At the PBEsol level, CoBiS (space group Pmn2_1, orthorhombic) shows a Debye temperature from elastic constants of 331.9 K.

According to HSE06, Pt2MgGa (space group P4/mmm, tetragonal) has a Debye temperature from elastic constants of 297.8 K.

According to PBEsol, Sn2Pb2S3Se (space group Pmmm, orthorhombic) has a Debye temperature from elastic constants of 240.0 K.

According to MACE-MPA-0+D3(BJ) (machine-learned potential), Li4CuNCl2 (space group Immm) has a Debye temperature from elastic constants of 412.6 K.

At the PBEsol level, RbAuS (space group Cmcm, orthorhombic) shows a Debye temperature from elastic constants of 119.2 K.

At the PBEsol level, LiScSeTe (space group R3m) shows a Debye temperature from elastic constants of 284.0 K.

According to PBEsol, LuInO3 (space group Imma, orthorhombic) has a Debye temperature from elastic constants of 330.0 K.

According to PBEsol, Sr2Zn2In2Al3Ga (space group C2, monoclinic) has a Debye temperature from elastic constants of 292.6 K.

According to PBEsol, NiP2 (space group Pnnm, orthorhombic) has a Debye temperature from elastic constants of 581.2 K.

According to HISS, BaSrS2O6 (space group R-3) has a Debye temperature from elastic constants of 263.4 K.

According to PBEsol, LuLiSTe (space group R-3m, rhombohedral) has a Debye temperature from elastic constants of 210.2 K.

According to PBEsol, KTlBa2Br6 (space group R3, rhombohedral) has a Debye temperature from elastic constants of 95.88 K.

According to rVV10, MgPbS2 (space group P63mc) has a Debye temperature from elastic constants of 187.2 K.

According to PBEsol, TiMoSb (space group I4mm, tetragonal) has a Debye temperature from elastic constants of 382.9 K.

At the Stillinger-Weber (force field) level, Cd5ZnS4Te2 (space group Cm, monoclinic) shows a Debye temperature from elastic constants of 279.2 K.

According to PBEsol, Ca2Bi2O7 (space group P-1, triclinic) has a Debye temperature from elastic constants of 236.6 K.

At the PBEsol level, CrAlCl6 (space group R-3, rhombohedral) shows a Debye temperature from elastic constants of 405.1 K.

According to SevenNet-l3i5 (machine-learned potential), Ba2SnPbO6 (space group Fm-3m, cubic) has a Debye temperature from elastic constants of 416.6 K.

According to LDA, Cs2K2ZnBi2 (space group R-3m) has a Debye temperature from elastic constants of 113.2 K.

According to PBEsol, Rb2Sb2STeSe2 (space group P1, triclinic) has a Debye temperature from elastic constants of 116.7 K.

According to PBEsol, Sr2ThS4 (space group Cmmm, orthorhombic) has a Debye temperature from elastic constants of 252.2 K.

At the PBEsol level, CaSnSe2 (space group R-3m, rhombohedral) shows a Debye temperature from elastic constants of 272.9 K.

At the PBEsol level, ordered ZnSe0.8Te0.2 (space group Imm2, orthorhombic) shows a Debye temperature from elastic constants of 262.0 K.

According to PBEsol, Li2PtO3 (space group C2/m) has a Debye temperature from elastic constants of 408.7 K.